First-principles data

Compound  Symmetry  Method  Remark  Electron effective mass m* [m0]
C16H16N2S4  P-1  r²SCAN+D3(BJ)  doubtful  3.89
LuSb2O4Cl  P4/mmm  DFT (r2SCAN)  -  0.28